Calculated properties

Task: estimate the PBEsol on HSE06 geometries result for Ga on Si's site next to O on C's site in 4H-SiC [P63mc] (4H polytype, charge 0, spin 1/2, on the hexagonal site of Si and the quasi-cubic site of C, about C1 symmetry).
Answer: spin population summed over all C atoms 0.24 electrons, spin population summed over all Ga atoms 0.04 electrons, spin population summed over all O atoms 0.09 electrons and spin population summed over all Si atoms 0.63 electrons

Q: What does transition-state theory on HSE06-D3(BJ)//r²SCAN+rVV10 with a ωB97M-V cluster correction give for the etch step (*O)3SiF + HF(g) → (*O)2SiF2 + *OH (HF breaking the Si-O back bond, with a neighbouring group of the surface as the proton's relay) on α-cristobalite SiO2(101) with 4.9 NH2 per nm² (1.63 nm² cell) (remark: r2SCAN+rVV10 missed its lab check on barriers; the surface is metastable, as it has a lower form)?
A: The log base 10 of the number of barrier crossings per second per open site from the gas at 25 °C and 1 Torr is -8.2, the log base 10 of the number of barrier crossings per second per open site from the gas at 250 °C and 1 Torr is -3.8, the log base 10 of the number of barrier crossings per second per open site from the gas at 600 °C and 1 Torr is -1.4, the common logarithm of the rate coefficient in s⁻¹ for crossing the barrier from the adsorbed state at 25 °C is -8.1, the common logarithm of the rate coefficient in s⁻¹ for crossing the barrier from the adsorbed state at 250 °C is 0.6 and the common logarithm of the rate coefficient in s⁻¹ for crossing the barrier from the adsorbed state at 600 °C is 5.3.